DFT-PBE predicts that cubic triniobium tin has a density of states within about 0.2 eV of the Fermi level of 1.438 states/eV per atom. PET-OMAD-S (machine-learned potential) gives HfNbB4 (space group Pmmm) a bulk modulus of 248 GPa. DFT (LDA) predicts that KLiSe (space group P4/nmm) (on the lattice of KLiTe) (remark: without LO-TO splitting) has a highest zone-center phonon frequency of 333 cm-1. HSE06@PBE gives Sn3Si5 (tin silicide) (space group P-4m2) a calculated smallest direct gap of 0.702 eV. DFT-PBEsol predicts that HfPdSi (hafnium palladium silicide) (space group F-43m) (remark: doubtful) has a calculated band gap of 0.71 eV. PBE+D3(BJ) gives cubic boron nitride ((001)-plane biaxial strain: -3%) a lowest optical phonon at the zone centre (negative if imaginary) of 1092 cm⁻¹. DFT-PBEsol gives InAl3Sb4 (space group R3m) a density of 4.632 g/cm³, a mean distance to the nearest neighbour of 2.684 Å, a lattice constant a of 4.423 Å, a lattice constant c of 43.34 Å and a mean distance from the Sb site to its 4 nearest neighbours of 2.710 Å. DFT-PBEsol gives WMoGe (tungsten molybdenum germanide) (space group R3m) a lowest optical phonon at the zone centre (negative if imaginary) of 90.00 cm⁻¹, a resistivity from phonons at 300 K (in the basal plane) of 52.84 μΩ cm, a resistivity from phonons at 300 K (along c) of 80.69 μΩ cm, an electron-phonon coupling constant λ of 0.841 and an electrons' mean free path at 300 K of 2.747 nm. DFT-PBEsol predicts that Nb2CAs MAX phase (space group P6_3/mmc) has a formation energy of -0.75 eV/atom. DFT-PBEsol gives GaAlP2 (gallium aluminum phosphide) (space group P3m1) (at a pressure of 4 GPa) a volume of 19.4 Å³/atom. DFT-r2SCAN predicts that cubic zirconium monocarbide has a phonon-limited resistivity at 300 K of 18.1 μΩ cm. In experiments on it, the resistivity is 42 μΩ cm (298 K). DFT-PBEsol predicts that SrIr2 (space group Fd-3m) (-3% biaxial strain in the (001) plane) has a calculated band gap of 0.00 eV. Experiment gives unstrained SrIr2 (Laves, Fd-3m) a band gap of 0 eV (a metal, no gap).